DFT results

## HfRuSi (P-62m)
WC results
density of states within about 0.2 eV of the Fermi level: 0.430 states/eV per atom